First-principles data

Task: estimate the r2SCAN+rVV10 result for a shorted capacitor of wurtzite Zn0.67Mg0.33O (0001) between Hf-ended HfN(111) electrodes (8 cation planes thick, ordered alloy with zigzag chains of the rarer cation, rock-salt HfN strained to fit the film, single domain, at the interface that the polarization points toward) (remark: not checked against measurements; an interface reacted).
Answer: interfacial Mg–Hf contact density (Mg in the film, Hf in the electrode) 11.0 per nm², minimum distance between Mg in the film and Hf in the electrode 3.72 Å and mean contact distance d(Mg_film–Hf_electrode) 3.72 Å